Computed values

Calculations on Ca2GaSn (space group Amm2) with HSE06 yield a DOS near E_F (about ±0.2 eV) of 0.227 states/eV per atom and a Fermi-surface average of v_F of 5.906 10⁵ m/s. Calculations on Ti6WO12 (space group R-3) with MACE-MPA-0 (machine-learned potential) (remark: without LO-TO splitting) yield a highest-frequency Γ mode without LO–TO splitting of 547 cm⁻¹. With HISS+SOC, we obtain for Ti3MoN4 (space group P-6m2) (at the lattice parameters of W3MoN4) a computed band gap of 0.00 eV. With MACE-MPA-0 (machine-learned potential), we obtain for HfNb2Mo3 (space group Cmmm) a bulk modulus of 227 GPa.